Simulation summary

amorphous Ge$_{14}$P$_9$S$_{27}$Te$_{50}$
functional: r2SCAN meta-GGA
remark: a learned potential made the glass
ε$_s$: 17.744